anatase polymorph of TiO2 doped substitutionally with 1 Mg (for Ti) and interstitially with 2 H per 8 formula units, lowest-energy configuration found, zero stress, space group P1, axes of the ideal anatase cell with a ≤ b by DFT (LDA) (remark: not checked against measurements; includes local shifts around the defects) → polar displacement parallel to a averaged over titanium sites 0.005 Å, polar displacement parallel to b averaged over titanium sites 0.027 Å, c component of the average Ti polar displacement 0.001 Å, ionic polarisation (point-charge model, formal valences) 3.5 μC cm⁻²
RP-phase Sr2TiO4 co-doped with 1 K at the Sr site and 1 Ta at the Ti site per 4 f.u., lowest arrangement found, stress-free, space group Pmm2, the ideal Ruddlesden-Popper cell's axes a ≤ b by DFT (LDA) (remark: not checked against measurements; includes local shifts around the defects) → polar displacement parallel to a averaged over titanium sites 0.000 Å, polar displacement parallel to b averaged over titanium sites 0.000 Å, c component of the average Ti polar displacement 0.028 Å, ionic polarisation (point-charge model, formal valences) 2.7 μC cm⁻²
rutile TiO2 with 1 N for O and 1 interstitial H in 8 formula units, lowest arrangement found, stress-free, space group Cm, the ideal rutile cell's axes a ≤ b by DFT (LDA) (remark: not checked against measurements; undoped rutile TiO2 comes out much too soft; includes local shifts around the defects) → polar displacement parallel to a averaged over titanium sites 0.049 Å, polar displacement parallel to b averaged over titanium sites 0.024 Å, c component of the average Ti polar displacement 0.000 Å, ionic polarisation (point-charge model, formal valences) 11.0 μC cm⁻²
perovskite SrTiO3 with 1 Mg and 2 Nb both substituting for Ti per 8 formula units, lowest-energy configuration found, zero stress, space group P1, pseudocubic axes with a ≤ b ≤ c by DFT-PBEsol (remark: not checked against measurements; its symmetry isn't settled; omits the quantum motion that keeps real SrTiO3 non-polar; includes local shifts around the defects) → polar displacement parallel to a averaged over titanium sites 0.026 Å, polar displacement parallel to b averaged over titanium sites 0.035 Å, c component of the average Ti polar displacement 0.052 Å
Al-doped rutile TiO2 with 1 Al replacing Ti and 1 interstitial H per 8 formula units, coherent epitaxial (101) film on IrO2, most stable of the arrangements tested, P1 structure, in the ideal rutile frame by r2SCAN+rVV10 (remark: not checked against measurements; for one orientation of the dopants; undoped rutile TiO2 comes out much too soft; includes local shifts around the defects) → polar displacement parallel to a averaged over titanium sites 0.004 Å, polar displacement parallel to b averaged over titanium sites 0.029 Å, c component of the average Ti polar displacement 0.047 Å
(La, Sb) co-doped rutile TiO2 with 1 La and 1 Sb on Ti sites in 8 formula units, lowest-energy configuration in the search, zero-stress geometry, symmetry C2, a ≤ b along the parent rutile axes by r2SCAN+rVV10 (remark: not checked against measurements; the rutile cell is partly reconstructed; functionals give different forms of the rutile cell; undoped rutile TiO2 comes out much too soft; includes local shifts around the defects) → polar displacement parallel to a averaged over titanium sites 0.008 Å, polar displacement parallel to b averaged over titanium sites 0.008 Å, c component of the average Ti polar displacement 0.000 Å
perovskite SrTiO3 with 1 La for Sr and 1 Al for Ti in 4 formula units, lowest arrangement found, (001) film clamped to the lattice of SrMoO3, space group P1, pseudocubic axes a ≤ b by DFT (LDA) (remark: not checked against measurements; for one orientation of the dopants; omits the quantum motion that keeps real SrTiO3 non-polar; includes local shifts around the defects) → polar displacement parallel to a averaged over titanium sites 0.040 Å, polar displacement parallel to b averaged over titanium sites 0.048 Å, c component of the average Ti polar displacement 0.006 Å
Ga-doped rutile TiO2 with 2 Ga replacing Ti and 2 interstitial H per 8 formula units, lowest-energy configuration in the search, zero-stress geometry, symmetry P1, a ≤ b along the parent rutile axes by r2SCAN+rVV10 (remark: not checked against measurements; undoped rutile TiO2 comes out much too soft; includes local shifts around the defects) → polar displacement parallel to a averaged over titanium sites 0.041 Å, polar displacement parallel to b averaged over titanium sites 0.022 Å, c component of the average Ti polar displacement 0.035 Å, ionic polarisation (point-charge model, formal valences) 7.4 μC cm⁻²